Computed values

α-cristobalite SiO2(101) surface with 2.4 trimethylsiloxy and 2.4 OH groups per nm², band of the antisymmetric C-H stretch of CH3 bonded to Si (24 modes per cell), computational cell 1.6 nm² in area | rev-vdW-DF2 (remark: not checked against measurements; one of several forms of this termination) | out-of-plane IR intensity per cell: 33 km/mol
adsorbate-free Si(001)-(2x1), band of the As-H stretch of AsH2 bonded to Si (the higher in wavenumber of 2 such; one mode per cell) at the reacting site after the step AsH3(g) → AsH2* + H* (at neighbouring atoms of two dimers in one row (bare Si and bare Ge)), computational cell 2.4 nm² in area | rev-vdW-DF2 (remark: not checked against measurements; the product may have lower forms) | out-of-plane IR intensity per cell: 3.5 km/mol